Calculated properties

| compound | space group | system | theory | remark | ballistic conductance [G₀] | ballistic conductance normalised to cross-sectional area [×10¹⁵ S/m²] | area-normalized ballistic conductance relative to bulk | σ/σ<sub>bulk</sub> in the constant relaxation time approximation with τ = τ<sub>bulk</sub> | ratio of majority-spin to total ballistic conductance [%] |
|---|---|---|---|---|---|---|---|---|---|
| hexagonal rhenium (Re) | #194 | isolated [10-10] wire in vacuum, 0.48 nm in diameter,, temperature 300 K, axial current flow, 6 atoms in the 1D unit cell | r2SCAN | not checked against measurements; magnetic here, unlike the bulk, perhaps spuriously; functionals differ widely on its moments; another spin state competes; another spin state is nearly tied, and may conduct very differently | 1.53 | 0.641 | 0.576 | 0.354 | 35 |